Calculated properties

Crystal	Space group	Functional	Remark	ΔE_f [eV/atom]
Pb2GeO4	P21/c	SCAN	doubtful: it includes the strain energy of another functional's geometry	-1.52